Calculated properties

[r²SCAN] monoclinic Cu2ZnSiSe3S (space group Cm), 300 K: phonon frequency below which 50% of the heat is carried = 31 cm⁻¹, phonon frequency below which 90% of the heat is carried = 61 cm⁻¹
[r2SCAN+U+rVV10] monoclinic CoO2 (space group C2/m), 600 K: phonon frequency below which 50% of the heat is carried = 161 cm⁻¹, phonon frequency below which 90% of the heat is carried = 349 cm⁻¹
[r²SCAN] hexagonal La3CuSnS7 (space group P6_3), 600 K: phonon frequency below which 50% of the heat is carried = 35 cm⁻¹, phonon frequency below which 90% of the heat is carried = 74 cm⁻¹
[r2SCAN+rVV10] Ca2TeSe (space group R-3m), at 300 K: phonon frequency below which 50% of the heat is carried = 56 cm⁻¹, phonon frequency below which 90% of the heat is carried = 122 cm⁻¹